Computed values

Compound, Space group, System, experimental value, Method, Remark, Result
(001)-oriented baddeleyite titania surface, -, 4.9 Å thick film, "TiO2 (rutile, P42/mnm): mean surface energy = 2.2 J/m² (anhydrous surface)", DFT-r2SCAN, doubtful: it includes the strain energy of another functional's geometry, surface energy γ 0.86 J m⁻²
(0001)-oriented hexagonal SnMg3 surface, P63/mmc, 5.2 Å thick film, -, r2SCAN+SOC, doubtful, D(E) averaged from about 0.2 eV below to about 0.2 eV above EF 0.520 states/eV per atom
tetragonal MnCsSb, P4/nmm, "B_i^{×} defect, cell size N_atoms = 24", -, DFT-PBEsol, doubtful, net magnetic moment of the simulation cell (spin only) 0.002 μB; maximum local spin moment 3.737 μB
trigonal Sn3Ag5PdCo3, P3m1, -, -, DFT-PBEsol, -, V/N 16.1 A^3/atom